[DFT-r2SCAN] HgCd3S2Se2 (P3m1), under biaxial strain of +2% in the (0001) plane: strain energy = 5.471 meV per atom, average in-plane stress (tensile positive) = 1.706 GPa
[DFT-PBE] zinc-blende ZnTe, under biaxial strain of +1.5% in the (001) plane: strain energy = 2.470 meV per atom, average in-plane stress (tensile positive) = 0.901 GPa
[MACE-MPA-0 (machine-learned potential)] Sn2ZrTiO6 (Pmm2), ε = +3% along [010], all other strain components zero (remark: doubtful: it relaxed to a cell whose proportions differ from the given one's by over 8%): strain energy = 5.540 meV per atom, applied uniaxial stress (σ > 0 for tension) = 3.881 GPa
[MACE-MPA-0 (machine-learned potential)] Ru2Co4NiPt (P2/m), under biaxial strain of -1.5% in the (010) plane: strain energy = 7.529 meV per atom, average in-plane stress (tensile positive) = -6.557 GPa